DFT results

H-terminated Si(100)-(2×1) (one H per dimer atom), band of the twist of CH2 bonded to C and Si (mixed with the rock of CH3 bonded to C; the higher in wavenumber of 2 such; one mode per cell) at the reacting site after the step Si-H* + Si(nPr)(OMe)3 → Si-Si(nPr)(OMe)2* + MeOH, computational cell 1.2 nm² in area / rev-vdW-DF2 (remark: the product may have lower forms) / harmonic wavenumber: 1189 cm-1
α-cristobalite SiO2(101) with a single-silanol density of 4.9 nm⁻², band of the skeletal bend at CH bonded to two C and Hf (the lower in wavenumber of 2 such; 2 modes per cell) at the reacting site after the step O-H* + Hf(MeCp)2Me(OMe) → O-Hf(MeCp)2(OMe)* + CH4, computational cell 1.6 nm² in area / rev-vdW-DF2 (remark: such values missed their lab check in r2SCAN+rVV10; the product may have lower forms) / harmonic band position averaged over modes with intensities as weights: 602 cm-1